Calculated properties

| Formula | Space group | Case | Method | Result |
|---|---|---|---|---|
| NaLuRuH6 | F-43m | - | PBEsol+DMFT | maximum dynamically screened moment of a d shell in the paramagnetic state 0.018 μB; largest instantaneous d-shell moment m_inst 1.258 μB |
| MoNi3 | P63/mmc | Re substitutional on Mo, 1 out of 6 | DFT-r2SCAN | unit-cell parameter a 5.032 Å; lattice constant c 4.215 Å; mean dopant–neighbour distance over the 12 closest atoms 2.527 Å; relative change in mean atomic volume -0.243 % |